Calculated properties

We ran GGA-PBE on ZnNiFe2La3 (space group Amm2) and found that its net moment is 0.00 μB per atom.
We ran r²SCAN on HfTaSi2 (space group R-3m) and found that its density of states at the Fermi level is 0.545 states/eV per atom and its mean Fermi velocity is 5.484 10⁵ m/s.